Simulation summary

Formula & observed & Theory & Remark & Result \\
\hline
interface of GaSb₀.₁₈₇₅As₀.₈₁₂₅ with AlAs (substrate: GaAs(001)) & - & HSE06+SOC & - & CBO (AlAs relative to GaSb0.1875As0.8125) 0.0790 eV; VBO (GaSb0.1875As0.8125 relative to AlAs) 0.903 eV; calculated bandgap of GaSb0.1875As0.8125 0.989 eV; calculated bandgap of AlAs 1.97 eV \\
β-Al0.25Ga1.75O3/β-Ga2O3 on β-Ga2O3(−201) & - & a dielectric-dependent hybrid+SOC & - & CBO (β-Ga₂O₃ relative to β-Al₀.₂₅Ga₁.₇₅O₃) -0.151 eV; calculated bandgap of β-Al₀.₂₅Ga₁.₇₅O₃ 5.25 eV; calculated bandgap of β-Ga₂O₃ 5.05 eV \\
interface of GaSb with InSb₀.₅₆₂₅P₀.₄₃₇₅ (substrate: GaSb(001)) & - & HSE06+SOC & - & CBO (InSb0.5625P0.4375 relative to GaSb) -0.405 eV; VBO (GaSb relative to InSb0.5625P0.4375) 0.192 eV; calculated bandgap of GaSb 0.589 eV; calculated bandgap of InSb0.5625P0.4375 0.376 eV \\
interface of Ge₀.₉₀₆₂₅Si₀.₀₉₃₇₅ with ZnS₀.₆₈₇₅Se₀.₁₂₅Te₀.₁₈₇₅ (substrate: GaAs(110)) & - & HSE06+SOC & this method failed a lab check: barrier for electrons & CBO (ZnS0.6875Se0.125Te0.1875 relative to Ge0.90625Si0.09375) 0.0540 eV \\
interface of Ga₀.₃₇₅In₀.₆₂₅As with Al₀.₇₅In₀.₂₅As (substrate: InP(001)) & - & HSE06+SOC & - & CBO (Al0.75In0.25As relative to Ga0.375In0.625As) 0.881 eV; VBO (Ga0.375In0.625As relative to Al0.75In0.25As) 0.337 eV; calculated bandgap of Ga0.375In0.625As 0.536 eV; calculated bandgap of Al0.75In0.25As 1.75 eV \\
interface of β-Ga1.75Al0.25O3 with β-AlGaO3 (substrate: β-Ga1.75Al0.25O3(010)) & - & a dielectric-dependent hybrid+SOC & - & CBO (β-AlGaO3 relative to β-Ga1.75Al0.25O3) 0.840 eV; calculated bandgap of β-Ga1.75Al0.25O3 5.31 eV; calculated bandgap of β-AlGaO₃ 6.19 eV \\
interface of Cd₀.₉₃₇₅Hg₀.₀₆₂₅Se with Cd₀.₁₂₅Zn₀.₈₇₅Te (substrate: GaSb(110)) & - & HSE06+SOC & - & CBO (Cd0.125Zn0.875Te relative to Cd0.9375Hg0.0625Se) 1.33 eV; VBO (Cd0.9375Hg0.0625Se relative to Cd0.125Zn0.875Te) -0.744 eV; calculated bandgap of Cd0.9375Hg0.0625Se 1.26 eV; calculated bandgap of Cd0.125Zn0.875Te 1.85 eV \\
interface of In₀.₇₅Al₀.₁₂₅Ga₀.₁₂₅As with In₀.₄₃₇₅Al₀.₅Ga₀.₀₆₂₅As (substrate: In₀.₃₇₅Al₀.₆₂₅As(001)) & - & HSE06+SOC & - & CBO (In₀.₄₃₇₅Al₀.₅Ga₀.₀₆₂₅As relative to In₀.₇₅Al₀.₁₂₅Ga₀.₁₂₅As) 0.508 eV; VBO (In₀.₇₅Al₀.₁₂₅Ga₀.₁₂₅As relative to In₀.₄₃₇₅Al₀.₅Ga₀.₀₆₂₅As) 0.303 eV; calculated bandgap of In₀.₇₅Al₀.₁₂₅Ga₀.₁₂₅As 0.659 eV; calculated bandgap of In₀.₄₃₇₅Al₀.₅Ga₀.₀₆₂₅As 1.47 eV \\
interface of AlAs with Ga₀.₅Al₀.₅As (substrate: GaAs(001)) & - & HSE06+SOC & - & CBO (Ga0.5Al0.5As relative to AlAs) 0.281 eV; VBO (AlAs relative to Ga0.5Al0.5As) -0.297 eV; calculated bandgap of AlAs 1.97 eV; calculated bandgap of Ga0.5Al0.5As 1.96 eV \\
interface of In₀.₅₆₂₅Al₀.₄₃₇₅As₀.₄₃₇₅P₀.₅₆₂₅ with In₀.₅Al₀.₃₁₂₅Ga₀.₁₈₇₅As (substrate: InP(110)) & - & HSE06+SOC & - & CBO (In₀.₅Al₀.₃₁₂₅Ga₀.₁₈₇₅As relative to In₀.₅₆₂₅Al₀.₄₃₇₅As₀.₄₃₇₅P₀.₅₆₂₅) -0.264 eV; VBO (In₀.₅₆₂₅Al₀.₄₃₇₅As₀.₄₃₇₅P₀.₅₆₂₅ relative to In₀.₅Al₀.₃₁₂₅Ga₀.₁₈₇₅As) -0.221 eV; calculated bandgap of In₀.₅₆₂₅Al₀.₄₃₇₅As₀.₄₃₇₅P₀.₅₆₂₅ 1.59 eV; calculated bandgap of In₀.₅Al₀.₃₁₂₅Ga₀.₁₈₇₅As 1.11 eV \\
interface of PbTi₀.₅Sn₀.₅O₃ with SrSnO₃ (substrate: SrSnO₃(001)) & - & a dielectric-dependent hybrid+SOC & this method failed a lab check: barrier for electrons & CBO (SrSnO3 relative to PbTi0.5Sn0.5O3) -0.211 eV \\
interface of Mg₀.₄₃₇₅Cd₀.₅₆₂₅S with ZnTe₀.₂₅Se₀.₇₅ (substrate: Zn₀.₆₈₇₅Cd₀.₃₁₂₅Se(110)) & - & HSE06+SOC & - & CBO (ZnTe0.25Se0.75 relative to Mg0.4375Cd0.5625S) 0.225 eV; VBO (Mg0.4375Cd0.5625S relative to ZnTe0.25Se0.75) -1.30 eV; calculated bandgap of Mg0.4375Cd0.5625S 2.96 eV; calculated bandgap of ZnTe0.25Se0.75 1.88 eV \\
GaAs/In0.5Al0.5As0.625P0.375 on In0.5Al0.5As0.3125P0.6875(110) & - & HSE06+SOC & - & CBO (In₀.₅Al₀.₅As₀.₆₂₅P₀.₃₇₅ relative to GaAs) 0.448 eV; VBO (GaAs relative to In₀.₅Al₀.₅As₀.₆₂₅P₀.₃₇₅) 0.398 eV; calculated bandgap of GaAs 1.03 eV; calculated bandgap of In₀.₅Al₀.₅As₀.₆₂₅P₀.₃₇₅ 1.87 eV \\
interface of Ge₀.₂₅Si₀.₇₅ with Si₀.₇₁₈₇₅Ge₀.₁₅₆₂₅Sn₀.₁₂₅ (substrate: Si(001)) & - & HSE06+SOC & - & CBO (Si0.71875Ge0.15625Sn0.125 relative to Ge0.25Si0.75) -0.0574 eV; VBO (Ge0.25Si0.75 relative to Si0.71875Ge0.15625Sn0.125) -0.351 eV; calculated bandgap of Ge0.25Si0.75 0.935 eV; calculated bandgap of Si₀.₇₁₈₇₅Ge₀.₁₅₆₂₅Sn₀.₁₂₅ 0.527 eV \\
interface of InP with Al₀.₃₁₂₅In₀.₆₈₇₅P (substrate: In₀.₅₆₂₅Al₀.₄₃₇₅P(001)) & - & HSE06+SOC & - & CBO (Al0.3125In0.6875P relative to InP) 0.452 eV; VBO (InP relative to Al0.3125In0.6875P) 0.250 eV; calculated bandgap of InP 1.42 eV; calculated bandgap of Al0.3125In0.6875P 2.12 eV \\
La0.5Y0.5ScO3/K0.5Ag0.5Ta0.5Nb0.5O3 on K0.5Ag0.5TaO3(001) & - & a dielectric-dependent hybrid+SOC & this method failed a lab check: barrier for electrons & CBO (K₀.₅Ag₀.₅Ta₀.₅Nb₀.₅O₃ relative to La₀.₅Y₀.₅ScO₃) -2.83 eV \\
interface of Ge₀.₂₅Si₀.₇₅ with Si (substrate: Si(110)) & the interface of Si with Si0.75Ge0.25: conduction band offset 0.02 eV (Si0.75Ge0.25's edge is the higher, film, SiGe compressively strained on unstrained Si, type II, heavily doped, uncertainty at least 60 meV, X-ray photoelectron spectroscopy), valence band offset 180 meV (Si0.75Ge0.25's edge is the higher, film, strained, on unstrained Si (y = 0), error 60 meV, in situ x-ray photoemission) & HSE06+SOC & - & CBO (Si relative to Ge0.25Si0.75) -0.0602 eV; VBO (Ge0.25Si0.75 relative to Si) 0.276 eV; calculated bandgap of Ge0.25Si0.75 0.907 eV; calculated bandgap of Si 1.12 eV \\
interface of GaP with AlP (substrate: Al₀.₄₃₇₅Ga₀.₅₆₂₅P(001)) & the interface of AlP with GaP (zincblende): valence band offset 0.55 eV (GaP's edge is the higher) & HSE06+SOC & - & CBO (AlP relative to GaP) -0.577 eV; VBO (GaP relative to AlP) 0.614 eV; calculated bandgap of GaP 2.19 eV; calculated bandgap of AlP 2.22 eV \\
interface of Ga₀.₃₇₅In₀.₆₂₅P with AlAs (substrate: AlAs(001)) & - & HSE06+SOC & - & CBO (AlAs relative to Ga0.375In0.625P) 0.138 eV; VBO (Ga0.375In0.625P relative to AlAs) 0.114 eV; calculated bandgap of Ga0.375In0.625P 1.74 eV; calculated bandgap of AlAs 1.99 eV \\
interface of Cd₀.₈₇₅Hg₀.₁₂₅S with ZnTe₀.₃₇₅Se₀.₆₂₅ (substrate: InP(001)) & - & HSE06+SOC & - & CBO (ZnTe0.375Se0.625 relative to Cd0.875Hg0.125S) 0.950 eV; VBO (Cd0.875Hg0.125S relative to ZnTe0.375Se0.625) -0.947 eV; calculated bandgap of Cd0.875Hg0.125S 1.84 eV; calculated bandgap of ZnTe0.375Se0.625 1.84 eV \\
interface of Sn₀.₀₃₁₂₅Si₀.₉₆₈₇₅ with Ge₀.₁₈₇₅Si₀.₈₁₂₅ (substrate: Si₀.₄₃₇₅Ge₀.₅₆₂₅(001)) & - & HSE06+SOC & - & CBO (Ge0.1875Si0.8125 relative to Sn0.03125Si0.96875) 0.0725 eV; VBO (Sn0.03125Si0.96875 relative to Ge0.1875Si0.8125) -0.0482 eV; calculated bandgap of Sn0.03125Si0.96875 0.782 eV; calculated bandgap of Ge0.1875Si0.8125 0.806 eV \\
interface of Pb₀.₅Ba₀.₅SnO₃ with Pb₀.₅Ca₀.₅SnO₃ (substrate: Ba₀.₅Ca₀.₅SnO₃(001)) & - & a dielectric-dependent hybrid+SOC & this method failed a lab check: barrier for electrons & CBO (Pb0.5Ca0.5SnO3 relative to Pb0.5Ba0.5SnO3) 0.862 eV \\
interface of Ga₀.₅In₀.₅Sb with Ga₀.₀₆₂₅Al₀.₉₃₇₅Sb (substrate: In₀.₂₅Al₀.₇₅Sb(001)) & - & HSE06+SOC & - & CBO (Ga0.0625Al0.9375Sb relative to Ga0.5In0.5Sb) 0.622 eV; VBO (Ga0.5In0.5Sb relative to Ga0.0625Al0.9375Sb) 0.427 eV; calculated bandgap of Ga0.5In0.5Sb 0.271 eV; calculated bandgap of Ga0.0625Al0.9375Sb 1.32 eV \\
Zn0.5625Cd0.4375Se/Zn0.125Mg0.875Se on InP(110) & - & HSE06+SOC & - & CBO (Zn₀.₁₂₅Mg₀.₈₇₅Se relative to Zn₀.₅₆₂₅Cd₀.₄₃₇₅Se) 0.795 eV; VBO (Zn₀.₅₆₂₅Cd₀.₄₃₇₅Se relative to Zn₀.₁₂₅Mg₀.₈₇₅Se) 0.744 eV; calculated bandgap of Zn₀.₅₆₂₅Cd₀.₄₃₇₅Se 1.76 eV; calculated bandgap of Zn₀.₁₂₅Mg₀.₈₇₅Se 3.30 eV \\